Computed values

According to a mean-field microkinetic model on optB88-vdW//rev-vdW-DF2 (worse than guessing on published processes), thermal ALD of ruthenium on Ru(0001) with Ru(CO)5 as the precursor, followed by O2 and then CH3OH (doses: 10 Pa for 2 s then 100 Pa for 10 s then 100 Pa for 10 s, with 5 s purges) (remark: this model missed its lab check; the model has no sink for the precursor's carbon, so any that stays limits growth) has a lower limit of the ALD temperature window (scanned from 50 to 400 °C) of 50 °C.